ordered InP0.75As0.25 in No. 38 was studied in GGA-PBEsol, where its heat of formation equals -0.20 eV per atom. Within r²SCAN, CdGe2Te3 in No. 164 is found to have a heat of formation of -0.13 eV per atom.